First-principles data

* monoclinic Pb2O3(100) grown on cubic ZnSe(110): r²SCAN+rVV10 with HSE06 band edges barrier height for holes going from Pb2O3 to ZnSe -1.29 eV, barrier height for electrons going from ZnSe to Pb2O3 -1.64 eV
* face-centered cubic Al(100) grown on tetragonal LaCuOS(001): r²SCAN+rVV10 smallest cross-interface atomic separation 2.47 Å, interface dipole 0.239 eV
* rhombohedral IrF3(10-14) grown on rhombohedral RhF3(10-14), fit 3: r²SCAN+rVV10 separation work 3.31 J m-2, smallest cross-interface atomic separation 1.99 Å, interface dipole 0.191 eV
* hexagonal Ta5N6(10-10) grown on orthorhombic Ca3VN3(100): r²SCAN+rVV10 (remark: this method failed a lab check: work of separation) separation work 2.77 J m-2